Simulation summary

Within DFT (r2SCAN), the point defect V_Ge[0] in GeNi5Si (P4/mmm, no. 123) (28-atom supercell, elemental reference states) is found to have a formation energy E_f of 3.79 eV. A neutral Ir-on-In antisite in Sr2Ir2InSi (P4mm) (24-atom cell, from the pure elements) was studied in DFT (PBEsol), where its formation energy E_f equals 1.28 eV. Within rMS-RPBEl, the point defect V_Zr[0] (site 2 of 5) in Al3HfZr12 (P4/mmm, no. 123) (32-atom supercell, elemental reference states) (remark: doubtful: it includes the strain energy of another functional's geometry) is found to have a formation energy E_f of 2.05 eV. Within PET-OMat-S (machine-learned potential), the point defect V_Cs[0] in CdCsKSn (Amm2, no. 38) (32-atom supercell, elemental reference states) is found to have a formation energy E_f of 0.70 eV.